DFT results

- wet-etch step in which H3PO4 in water breaks the Si-O bond of the SiO2 cluster model Si(OH)2F-OSi(OH)3, 4 additional explicit water molecules, 1 M etchant, associative mechanism: ωB97M-V/C-PCM//B3LYP-D4 (remark: this method missed its lab check) largest free energy barrier at 25 °C measured from the reactants or any preceding minimum 67.4 kJ/mol, log10 of the reaction rate per bond in 1/s from the Eyring equation at 25 °C with 1 M etchant 1.0
- H3O⁺-promoted hydrolysis of the Si–N bond of the Si3N4 model cluster SiF3-N(SiH3)2 in water, microsolvated with 1 extra explicit H₂O, c(etchant) = 1 mol L⁻¹, associative mechanism, an alternative to the lowest path found: r²SCAN-D4/SMD//B3LYP-D4 (remark: this method missed its lab check; with so few waters the barrier may be far off; ωB97M-V's Si-N barriers are far below those from measured etch rates) largest free energy barrier at 25 °C measured from the reactants or any preceding minimum 90.2 kJ/mol
- wet-etch step in which HF in water breaks the In-N bond of the InN cluster model In(OH)F(H2O)-NHIn(OH)2(H2O), explicit solvation by 3 further H2O, 1 mol dm⁻³ etchant, mechanism in which the metal first coordinates the new ligand: ωB97M-V/C-PCM//B3LYP-D4 (remark: this method missed its lab check; the metal has fewer neighbors than in many solids, so may react far more easily than its film; the metal may hold too few waters; ωB97M-V's barriers on metals are below measured ones; forms with a further bridge, which can be much lower, were left out) largest free energy barrier at 25 °C measured from the reactants or any preceding minimum 71.7 kJ/mol, log10 of the reaction rate per bond in 1/s from the Eyring equation at 25 °C with 1 M etchant 0.2
- the aqueous cleavage of the Si-N bond of Si(NHSiH3)2(NH2)-NH2 (a cluster model of silicon nitride) by H2F3⁻, 3 further explicit waters, etchant at 1 mol/L, a second alternative to the lowest path found, associative path: LC-ωPBE-D3(BJ)/SMD//B3LYP-D4 (remark: this method missed its lab check; ωB97M-V's Si-N barriers are far below those from measured etch rates) largest free energy barrier at 25 °C measured from the reactants or any preceding minimum 39.7 kJ/mol